- gallium zinc oxide (amorphous, 5 Ga per 1 Zn), O vacancy holding one H (charge 0; as H on metal; the missing O was bonded to 3 Ga; nearest metals Ga at 2.0 Å, Ga at 2.0 Å, Ga at 2.1 Å, Ga at 3.2 Å and Ga at 3.4 Å): HSE06 on r²SCAN geometries (remark: not checked against measurements; a learned potential made the glass; it may ionize in a larger cell; this form is never the stable one in HSE06) rms width of the whole ESR spectrum from In, Ga and H hyperfine coupling 176.9 mT, rms EPR linewidth ΔB$_{rms}$ (whole pattern, In, Ga and H hyperfine structure, top-contributing nucleus left out) 14.2 mT, participation ratio P of the spin distribution (~170-atom cell, whole cell = 1) 0.020
- amorphous phase of In-Ga-Zn-O with 1:1:4 cation stoichiometry, O vacancy (charge +1; the missing O was bonded to 4 Zn; nearest metals Zn at 1.8 Å, Zn at 2.1 Å, Zn at 3.1 Å, Zn at 3.2 Å and In at 3.4 Å): HSE06 on r²SCAN geometries (remark: not checked against measurements; a learned potential made the glass; it may ionize in a larger cell; this form is never the stable one in HSE06) rms width of the whole ESR spectrum from In, Ga and H hyperfine coupling 11.6 mT, rms EPR linewidth ΔB$_{rms}$ (whole pattern, In, Ga and H hyperfine structure, top-contributing nucleus left out) 3.9 mT, participation ratio P of the spin distribution (~160-atom cell, whole cell = 1) 0.047
- amorphous In-Ga-Zn oxide (In:Ga:Zn = 1:4:1), O vacancy with one H 2.3 Å away (charge 0; as H on metal; the missing O was bonded to 1 In and 2 Ga; the metals nearest to the vacant site are Ga at 1.7 Å, Ga at 2.0 Å, In at 2.2 Å, Zn at 3.1 Å and Ga at 3.2 Å): LAK on r²SCAN geometries (remark: not checked against measurements; a learned potential made the glass; this form is never the stable one in HSE06) rms width of the whole ESR spectrum from In, Ga and H hyperfine coupling 126.2 mT, rms EPR linewidth ΔB$_{rms}$ (whole pattern, In, Ga and H hyperfine structure, top-contributing nucleus left out) 17.5 mT, participation ratio P of the spin distribution (~170-atom cell, whole cell = 1) 0.026
- low-density amorphous structure of InGaZnO$_{4}$ at 4.75 grams per cubic centimetre, O vacancy holding one H (charge 0; as H on metal; the missing O was bonded to 2 In and 1 Zn; nearest metals In at 2.1 Å, Zn at 2.5 Å, In at 2.5 Å, Zn at 2.6 Å and Zn at 3.7 Å): LAK on r²SCAN geometries (remark: not checked against measurements; a learned potential made the glass; this form is never the stable one in HSE06) rms width of the whole ESR spectrum from In, Ga and H hyperfine coupling 782.4 mT, rms EPR linewidth ΔB$_{rms}$ (whole pattern, In, Ga and H hyperfine structure, top-contributing nucleus left out) 12.3 mT, participation ratio P of the spin distribution (~170-atom cell, whole cell = 1) 0.020